First-principles data

[r2SCAN meta-GGA] Si, (V_{Si}–B_{Si}) defect complex, charge +1, C3v symmetry, atom: the defect's B, with 3 Si as neighbours: Einstein frequency along the stiffest axis (all other atoms fixed) = 624 cm⁻¹, middle principal Einstein frequency of the atom with the rest of the lattice held fixed = 624 cm⁻¹, lowest vibrational wavenumber from the single-atom partial Hessian (all other atoms frozen) = 368 cm⁻¹
[r2SCAN meta-GGA] a-InGaZnO4 obtained at a quenching rate of 270 K ps⁻¹, O atom (bonded to 1 Ga and 3 Zn; 2.72 Å from the defect) at an O vacancy holding one H (charge +1; as H on metal; the missing O was bonded to 2 In and 2 Zn; nearest metals Zn at 1.8 Å, Zn at 1.8 Å, In at 2.6 Å, In at 2.7 Å and Ga at 2.8 Å) (remark: not checked against measurements; a learned potential made the glass; without the cell's charged background, about 0.2 eV higher per unit of positive charge; with the core hole its sign may differ): initial-state contribution to the O 1s binding energy shift from the average over O atoms in the defect-free film = 0.28 eV, initial-state ΔBE(O 1s) vs. the same atom without the defect = 0.02 eV
[DFT (PBEsol)] AlN (P63mc), hexagonal wurtzite, uniaxial [2-1-10] tension superimposed on a constant hydrostatic tensile preload of 2 GPa, other stresses relaxed, stress and strain zeroed after preloading (remark: not checked against measurements): ideal strength in tension (first peak of the true stress vs. strain curve) = 32.3 GPa, engineering strain corresponding to the ideal tensile strength = 16.4 %
[r2SCAN meta-GGA] Ti at the Ru(0001)/TiN(001) coincidence interface, solute replacing the most open Ru atom, one per 1.01 nm², 16:11 surface-cell coincidence, 4.3° rotation, strain on TiN 3.1% and -0.2% (remark: not checked against measurements; an idealized interface, with no sites tried inside the TiN): segregation energy relative to a substitutional site in bulk Ru (negative = favorable segregation) = -0.48 eV
[B3LYP-D4/C-PCM] the aqueous cleavage of the In-O bond of In(OH)2(H2O)-OIn(OH)2(H2O) (a cluster model of In2O3) by HBr, 3 further explicit waters, etchant at 1 mol/L, its parts already together, a path on which the metal first binds the new group (remark: this method missed its lab check; a structure keeps a stray imaginary mode; the metal has fewer neighbors than in many solids, so may react far more easily than its film; the metal may hold too few waters; ωB97M-V's barriers on metals are below measured ones; forms with a further bridge, which can be much lower, were left out): Gibbs free energy at 25 °C of the upper point relative to the lower point (points taken from the ωB97M-V barrier) = 28.9 kJ/mol
[r²SCAN + Boltzmann transport with a constant mean free path] Li4Ba3Sn8 (C2/m), r2SCAN-optimized geometry with lattice parameters b < c < a (remark: this method missed its lab check; a component's sign depends on the scattering that is assumed; so anisotropic that a polycrystal's value can lie far from the mean): direction-averaged ordinary low-field Hall coefficient RH at 295 K (negative for electrons) = -37.9 ×10⁻¹⁰ m³/C
[HSE06 hybrid DFT] N2_i molecule in a-In-Ga-Zn-O at an In:Ga:Zn atomic ratio of 2:1:3, at a site beside a void where it rests at charge 0 as an N2 molecule, with N bonded to Zn at 2.24 Å, Zn at 2.46 Å, and N bonded to no metal, Fermi level at the conduction band minimum, against N2 gas (remark: a learned potential made the glass; not checked against measurements; without dispersion; one site in one model): formation energy at charge 0 = 1.97 eV
[ωB97X-D3(BJ)] gaseous Ta(OH)⁺, quartet, cation of: hydroxotantalum (remark: a ground state's spin is unsure): r(Ta-O) = 1.780 angstrom
[r²SCAN-D4//ωB97X-D3(BJ)] gaseous Ag(CNMe), name: (methyl isocyanide)silver (remark: not checked against measurements): IE_v = 5.94 eV, adiabatic ionization potential = 5.65 eV, vertical electron affinity (VEA) = 0.25 eV, AEA (anion consists of loosely bound fragments) = 1.22 eV, vertical detachment energy of the anion (weakly bound fragments) = 1.66 eV
[r²SCAN-D4//ωB97X-D3(BJ)] formation of RuH(CH3O)(tmm)(CO)2 from Ru(tmm)(CO)2 and CH3OH via gas-phase oxidative addition, tmm: trimethylenemethane (remark: the same calculation in ωB97M-V missed its lab check on activation energies): enthalpy barrier at 298 K with respect to the free reactants on the singlet potential energy surface = 64.5 kJ/mol
[transition-state theory on r²SCAN+rVV10] clean (111) facet of Cu, reaction Hf(NMe2)4 → C8H23HfN4* + H* (by C-H scission; Hf(NMe2)4 = tetrakis(dimethylamido)hafnium) at a full inhibitor layer of 3-hexyne (bound by hexyne → C6H9* + ½ H2; 2.7 per nm²), 1.48 nm² slab cell, gas phase at 10 Pa (remark: not checked against measurements; a product has no bond to the surface, and might desorb; an unconfirmed saddle; the inhibitors move aside, over an unknown barrier; with estimated vibrations): log10 kr (reverse reaction, kr in s⁻¹) at 250 °C = 12.2
[r²SCAN+rVV10] tetragonal (P4mm) PbTiO3(001) sandwiched between SrO-terminated SrMoO3(001) electrodes under short-circuit conditions, 17 cation planes thick, ending in TiO2, cubic perovskite SrMoO3 strained to fit the film, abrupt single-domain model, at the interface that the polarization points toward (remark: not checked against measurements): vertical distance between the outermost film cations and the electrode's surface plane = 1.91 angstrom, intralayer buckling of the electrode's 1st layer = 0.03 angstrom, Q_Bader/A of the electrode's nearer half = 1.03 e/nm², avg. Bader charge, outermost film O = -1.31 e, largest outward offset of the film's O from its terminal cation layer = -0.06 angstrom
[rev-vdW-DF2] *NH3 + *F → *NH2 + *HF on the mixed Co/Si-terminated CoSi(100) surface (remark: this method missed its lab check): transition-state energy relative to the separately adsorbed reactants = 1.31 eV
[HSE06 hybrid DFT] tungsten on the gallium site with added hydrogen near the interface of a-Al2O3 on a-InGa3Zn2O8, 0.6 Å from interface 1 on the amorphous InGa3Zn2O8 side (remark: one site in one model; includes a wider rearrangement of the stack; the passivant doesn't stay bonded at the defect; binding against interstitial H probably comes from the glass's unlike sites, not an attraction; an unsure charge correction; not checked against measurements): binding energy (positive if bound) relative to interstitial H 5.5 Å into the amorphous InGa3Zn2O8, Fermi level at mid-gap of amorphous InGa3Zn2O8 = 1.61 eV
[B2GP-PLYP-D3(BJ)//ωB97X-D3(BJ)] the gas-phase dissociative electron attachment e⁻ + FeF(CO)2 → FeF(CO)⁻ + CO (remark: not checked against measurements; a ground state's spin is unsure; spin-contaminated): 0 K thermochemical threshold energy = -0.46 eV
[PBEsol on r²SCAN+rVV10 geometries] short-circuited Cr(111)/wurtzite Al0.75Sc0.25N(0001)/Cr(111) capacitor, 8 cation monolayers, alloy ordered with zigzag chains of the minor cation, misfit taken up by straining the bcc Cr, atomically abrupt interfaces, no domain walls (remark: the same calculation in HSE06 missed its lab check; the electrode is strained by up to 7.1%; an electrode reconstructed; sensitive to spin): electron injection barrier at the electrode from which the polarization points away = 1.37 eV, Φn (P pointing toward the interface) = 1.42 eV, p-type SBH (polarization away from the interface) = 2.12 eV, hole Schottky barrier height with polarization pointing toward the interface = 2.07 eV